Calculated properties

Task: estimate the rev-vdW-DF2 result for the reaction CH3CH2OH* → CH2CH2OH* + H* on Ru(0001) precovered with 1.3 hfac per nm² (1.59 nm² cell, hfac: hexafluoroacetylacetonate) (remark: this method missed its lab check on clean surfaces' barriers).
Answer: activation barrier from the adsorbed reactant 0.77 eV and reverse activation barrier from the separately adsorbed products 0.91 eV

Q: What does RPBE//rev-vdW-DF2 give for the reaction Ir(EtCp)(CO)2* → Ir(CO)2* + (EtCp)* on Ir(111) precovered with 7.4 O per nm² (in-plane cell area 1.61 nm²) (remark: the reactant is unbound in this method, so this means little)?
A: The activation barrier from the adsorbed reactant is 0.53 eV.